Calculated properties

Crystal; Space group; System; Functional; Remark; Result
MoOCl₄* dissociation into MoOCl₃* and Cl* on Si-terminated Mo₃Si(110) with 5.2 preadsorbed I atoms per nm²; -; slab cell with a surface area of 1.35 nm²; RPBE//rev-vdW-DF2; only an estimate, as no saddle converged; activation energy (Ea) relative to the adsorbed reactant state 0.35 eV
C; Fd-3m; Ag on C's site, charge +1, spin 1, about C3v symmetry, nucleus: C with 4 C at 1.48 to 1.56 Å, 1.48 Å from the atom with the most spin, mean of 6 alike; DD-PBE0 on HSE06 geometries; -; "isotropic HFCC for ¹³C -6.90 MHz; axial component b of the carbon-13 hyperfine tensor (A∥ = a + 2b) 0.88 MHz; ∫(ρ↑ − ρ↓) dV over the atom's Voronoi cell 0.009 electrons"
amorphous In-Ga-Zn-O (In:Ga:Zn = 3:2:1); -; "O atom (bonded to 2 In and 1 Ga; 3.57 Å from the defect) at an O vacancy (charge +2; the missing O was bonded to 2 In and 1 Ga; nearest metals Ga at 2.1 Å, In at 2.4 Å, In at 2.4 Å, In at 3.5 Å and Ga at 3.7 Å)"; HSE06 on r2SCAN geometries; "such values missed their lab check; a learned potential made the glass"; ¹⁷O quadrupole coupling C_Q (eQV_zz/h) 3.10 MHz
NH₄⁺-assisted Ge–Si cleavage by aqueous HF₂⁻ in the GeH(SiH₃)(OH)-SiH₃ model of SiGe; -; 3 extra explicit H2O, [preassociated etchant] = 1 M, direct route, no adduct; LC-ωPBE-D3(BJ)/SMD//B3LYP-D4; this method missed its lab check; "free energy of the pre-reaction complex with respect to the isolated reactants at 25 °C 25.1 kJ/mol; free-energy barrier from the separated reactants at 25 °C for forming Ge–F and breaking Ge–Si with 2 H transfers 151.0 kJ/mol; relative free energy of the product complex (PC) at 25 °C, with the sum of the isolated reactants set to zero -4.7 kJ/mol"